Computed values

Q: What does r2SCAN+rVV10 give for Pm-3m AuZn(110) on Cc Cu2SnS3(010) (remark: this method failed a lab check: work of separation)?
A: The work of separation is 1.27 J/m².

Q: What does r2SCAN with hybrid band edges give for amorphous Lu0.7Hf0.3O1.65 on GaN (remark: a learned potential made the glass; this method failed a lab check: barrier for electrons)?
A: The electron barrier is 1.396 eV.

Q: What does r2SCAN+rVV10 with HSE06 band edges give for RbSmSe2 (10-14) with a ZrS3 (001) overlayer (remark: 4f levels left out)?
A: The valence offset (film less substrate) is -1.72 eV and the conduction offset (film less substrate) is -2.27 eV.

Task: estimate the r2SCAN+rVV10 result for a film of WTe2 (001) on InGaSb2 (100) [zincblende (110)].
Answer: shortest distance across 3.41 Å and interface dipole 0.22 eV

Q: What does r2SCAN give for a film of a-Y0.7Ga0.3O1.5 on GaN (remark: a learned potential made the glass)?
A: The insulator density is 4.921 g/cm³ and the insulator's optical permittivity is 3.630.

Q: What does r2SCAN+rVV10 with HSE06 band edges give for hexagonal ZnS (10-10) [4H polytype] with a Bi2O2Se (101) overlayer?
A: The valence offset (film less substrate) is 0.31 eV.

Q: What does r2SCAN+rVV10 give for a film of tetragonal HfO2 (100) (distorted by relaxation) on NiAl (110) (remark: this method missed its lab check)?
A: The static permittivity of the film's bulk crystal along the normal is 89.9 and the electronic permittivity of the film's bulk crystal along the normal is 4.92.

Task: estimate the r2SCAN with HSE06 band edges result for a Ni3Sn4/Si (110) Schottky contact (remark: this method failed its lab check).
Answer: electron barrier 0.55 eV and hole barrier 0.56 eV

Q: What does r2SCAN with HSE06 band edges give for Ca5Si3 on Si(001), with segregated Al (remark: this method failed its lab check)?
A: The electron barrier is 0.89 eV and the hole barrier is 0.23 eV.

Task: estimate the r2SCAN+rVV10 with HSE06 band edges result for La2Zr2O7 (110) with a BaF2 (110) overlayer.
Answer: valence offset (film less substrate) -2.49 eV and conduction offset (film less substrate) 0.79 eV

Q: What does r2SCAN+rVV10 give for a film of Zr3GeO8 (001) on CsAuCl3 (001)?
A: The work of separation is 0.29 J/m², the shortest distance across is 2.94 Å and the interface dipole is 1.42 eV.

Task: estimate the r2SCAN+rVV10 result for a film of MgO (100) on MgGeP2 (101).
Answer: work of separation 0.70 J/m², shortest distance across 2.01 Å and interface dipole -1.36 eV

Task: estimate the r2SCAN result for a VIr/ZnO (000-1) Schottky contact.
Answer: interface energy -0.44 J/m²

Task: estimate the r2SCAN result for the a-Al2O3–TiZn interface (remark: a learned potential made the glass; this method failed a lab check: effective work function on HfO₂).
Answer: effective work function 3.790 eV

Q: What does r2SCAN+rVV10 with HSE06 band edges give for monoclinic Ga2O3 (100) with a trigonal Si3N4 (10-10) overlayer?
A: The valence offset (film less substrate) is 1.82 eV and the conduction offset (film less substrate) is 3.80 eV.

Task: estimate the HSE06 result for Si (110) with a ZnGeAs2 (110) overlayer (remark: not checked against measurements).
Answer: valence offset (film less substrate) 0.13 eV and conduction offset (film less substrate) 0.04 eV

Q: What does r2SCAN+rVV10 give for a film of NbAu2 (10-11) on AlN (10-10)?
A: The shortest distance across is 2.16 Å and the interface dipole is 0.62 eV.

Task: estimate the r2SCAN+rVV10 result for Pt(001) on B2O3(01−11) (trigonal boria structure).
Answer: spacing 2.56 Å

Task: estimate the dielectric-dependent PBE0 result for a film of a-Hf0.6Y0.4O1.54N0.17 on SiGe (remark: a learned potential made the glass; this method failed its lab check).
Answer: calculated insulator gap 5.218 eV

Task: estimate the r2SCAN+rVV10 result for Fm-3m Ca(110) on Pm-3m ThTe(110).
Answer: work of separation 1.37 J/m², shortest distance across 3.22 Å and contact potential 0.33 eV

Task: estimate the r2SCAN with HSE06 band edges result for a LuSi/Si (001) Schottky contact (remark: this method failed its lab check).
Answer: electron barrier 0.26 eV and hole barrier 0.86 eV

Q: What does r2SCAN+rVV10 with HSE06 band edges give for HfIr3 (100) on a ZrSe2 (0001) substrate (remark: this method failed a lab check: a barrier's change between two metals on one substrate)?
A: The electron barrier is 0.15 eV and the hole barrier is 0.69 eV.

Task: estimate the r2SCAN with HSE06 band edges result for C49-TiSi2 on c-BN(110) (remark: this method failed its lab check).
Answer: electron barrier 2.83 eV and hole barrier 2.95 eV

Task: estimate the r2SCAN+rVV10 result for P63/mmc BN(0001) on Fd-3m C(111).
Answer: shortest distance across 1.89 Å

Task: estimate the r2SCAN result for the a-Al2O3–AuSi interface (remark: a learned potential made the glass).
Answer: work function of the parted electrode 4.822 eV and unrelaxed work of separation 1.363 J/m²

Task: estimate the r2SCAN+rVV10 with HSE06 band edges result for NaH (100) with a MgGeN2 (100) overlayer.
Answer: valence offset (film less substrate) 0.76 eV and conduction offset (film less substrate) 0.03 eV

Task: estimate the r2SCAN result for IrSn on 3C-SiC(110).
Answer: interface energy 1.53 J/m²

Task: estimate the r2SCAN result for F_i at the Ge/Si(110) heterointerface (1.59 × 10¹⁴ atoms per square centimeter).
Answer: segregation energy (from the interior of Si) 0.03 eV, segregation energy (from the interior of Ge) 0.05 eV and partition energy (inside Ge less inside Si) -0.02 eV

Q: What does r2SCAN+rVV10 give for F-43m GaAs(110) on Fd-3m Si(110)?
A: The work of separation is 2.58 J/m², the shortest distance across is 2.36 Å and the interface dipole is -0.26 eV.

Q: What does r2SCAN+rVV10 give for a film of cubic CdS (100) on monoclinic Ga2O3 (100)?
A: The work of separation is 0.57 J/m², the shortest distance across is 2.32 Å and the interface dipole is 0.01 eV.

Task: estimate the r2SCAN result for a film of a-Hf0.9Mg0.1O1.9 on Ge (remark: a learned potential made the glass; this method failed its lab check).
Answer: insulator density 8.674 g/cm³ and insulator's optical permittivity 4.077

Task: estimate the r2SCAN+rVV10 result for a film of Zn2PN3 (100) on SrSb2O6 (10-11).
Answer: work of separation 1.57 J/m², shortest distance across 1.95 Å and interface dipole -0.47 eV